Q: What does r²SCAN, against HSE06's band edges give for vanadium at the Ge position in Sc2GeO5 [No. 15]?
A: The donor level below the CBM is 2.82 eV, the acceptor transition level relative to the valence band maximum is 4.33 eV and the trap depth of the deepest defect level, relative to the nearest band edge is 2.82 eV.